Crystal; Space group; Theory; Lowest optical phonon at the zone centre (negative if imaginary) [cm⁻¹]
K2MgS4Sn; I-42m, #121; MACE-MPA-0 (machine-learned potential); 70.83